DFT results

Within r²SCAN on HSE06 geometries, Li on Ga's site in wurtzite GaN (P63mc) (charge +1, spin 3/2, about Cs symmetry, nucleus: Ga with 4 N at 1.93 to 1.95 Å, 1.95 Å from the atom with the most spin, mean of 2 alike) (remark: a lower, rearranged state exists; the ground state is unsure; the isotropic part lacks core polarization; in a test radical the isotropic part was over 25% off the all-electron value) is found to have an isotropic hyperfine parameter a(⁶⁹Ga) of -37.6 MHz and a ⁶⁹Ga anisotropic hyperfine parameter b (A∥ = a + 2b) of 0.89 MHz.